Computed values

amorphous La39Al33Ti19Y9 oxide was studied in r²SCAN with HSE06's shift (remark: a learned potential made the glass), where its theoretical Tauc gap equals 4.74 eV and its refractive index at 633 nm equals 1.983.
Within r²SCAN+rVV10, (In2O3)0.449(SnO2)0.551 glass (remark: a learned potential made the glass) is found to have a density of 6.795 g/cm³, a Young's modulus of 122 GPa, a mean coordination of the cations of 5.74, a mean bond length of 2.124 Å and a formation energy of -1.78 eV/atom.
(Ta2O5)0.626(PbO)0.374 glass was studied in r²SCAN+rVV10 (remark: a learned potential made the glass), where its density equals 7.772 g/cm³, its Young's modulus equals 68.7 GPa, its mean coordination of the cations equals 5.70, its mean bond length equals 2.103 Å and its formation energy equals -2.80 eV/atom.
Hf0.4Y0.23Al0.21Zr0.16O1.599N0.12 glass was studied in r²SCAN with HSE06's shift (remark: a learned potential made the glass), where its theoretical Tauc gap equals 4.36 eV and its refractive index at 633 nm equals 2.080.
(HfO2)0.617(Sc2O3)0.143(ZrO2)0.24 glass was studied in r2SCAN (remark: a learned potential made the glass), where its static dielectric constant equals 21.7.
Within r2SCAN, Si0.53Al0.47O0.938N0.551 glass (remark: a learned potential made the glass) is found to have a static dielectric constant of 8.15.
amorphous Al66Si34 oxide was studied in r2SCAN (remark: a learned potential made the glass), where its formation energy equals -3.041 eV/atom.
amorphous Sb25Ge24Te51 was studied in r²SCAN+rVV10 (remark: a learned potential made the glass), where its density equals 5.718 g/cm³, its Young's modulus equals 24.6 GPa, its mean coordination equals 2.81, its mean bond length equals 2.801 Å and its formation energy equals 0.0450 eV/atom.
Within r²SCAN with HSE06's shift, (Al2O3)0.493(MgO)0.328(ZrO2)0.179 glass (remark: a learned potential made the glass) is found to have a theoretical Tauc gap of 5.70 eV and a refractive index at 633 nm of 1.748.
Within r²SCAN+rVV10, (SiO2)0.86(MgO)0.14 glass (remark: a learned potential made the glass) is found to have a density of 2.323 g/cm³, a Young's modulus of 68.2 GPa, a mean coordination of the cations of 4.06, a mean bond length of 1.681 Å and a formation energy of -2.95 eV/atom.
amorphous Si64Ta36 oxynitride with 34% N was studied in a learned potential, where its density equals 4.579 g/cm³, its number density equals 70.72 atoms/nm³ and its mean coordination of the cations equals 4.399.
Within r²SCAN with HSE06's shift, (In2O3)0.331(SnO2)0.621(Ga2O3)0.048 glass (remark: a learned potential made the glass) is found to have a refractive index at 633 nm of 2.107.
Zr0.64Y0.36O1.61N0.14 glass was studied in r2SCAN (remark: a learned potential made the glass), where its static dielectric constant equals 22.4.
Within r²SCAN with HSE06's shift, (ZrO2)0.9(TiO2)0.1 glass (remark: a learned potential made the glass) is found to have a theoretical Tauc gap of 4.66 eV and a refractive index at 633 nm of 2.214.
(MgO)0.57(SiO2)0.43 glass was studied in a learned potential, where its density equals 2.700 g/cm³, its number density equals 80.95 atoms/nm³ and its mean coordination of the cations equals 4.478.
Within r²SCAN+rVV10, amorphous Sn47Zn33W20 oxide (remark: a learned potential made the glass) is found to have a density of 6.356 g/cm³, a Young's modulus of 91.7 GPa, a mean coordination of the cations of 5.17, a mean bond length of 2.000 Å and a formation energy of -1.84 eV/atom.
Within r²SCAN+rVV10, (SnO2)0.641(ZnO)0.272(In2O3)0.049(Ga2O3)0.038 glass (remark: a learned potential made the glass) is found to have a density of 6.447 g/cm³, a Young's modulus of 129 GPa, a mean coordination of the cations of 5.47, a mean bond length of 2.056 Å and a formation energy of -1.74 eV/atom.
Within r2SCAN, amorphous Si15Se85 (remark: a learned potential made the glass) is found to have a static dielectric constant of 6.86.
Within r2SCAN, glassy Co82Zr13B5 (at.%) (remark: a learned potential made the glass) is found to have a density of 8.340 g/cm³, a mean coordination of 12.2, a mean bond length of 2.573 Å and a formation energy of 0.0108 eV/atom.
In15Ge23Sb24Te38 glass (at.%) was studied in r²SCAN with HSE06's shift (remark: a learned potential made the glass), where its refractive index at 1550 nm equals 5.128.
Within r2SCAN, Ge37As24Te39 glass (at.%) (remark: a learned potential made the glass) is found to have a static dielectric constant of 27.6.
Within r²SCAN+rVV10, amorphous Hf53Si47 oxynitride with 8% N (remark: a learned potential made the glass) is found to have a density of 5.931 g/cm³, a Young's modulus of 105 GPa, a mean coordination of the cations of 4.97, a mean bond length of 1.925 Å and a formation energy of -3.15 eV/atom.
amorphous Ti65Nb35 oxide was studied in r²SCAN+rVV10 (remark: a learned potential made the glass), where its density equals 4.165 g/cm³, its Young's modulus equals 99.5 GPa, its mean coordination of the cations equals 5.64, its mean bond length equals 1.950 Å and its formation energy equals -3.11 eV/atom.
Within r2SCAN, amorphous Hf53Ti47 oxide (remark: a learned potential made the glass) is found to have a static dielectric constant of 23.2.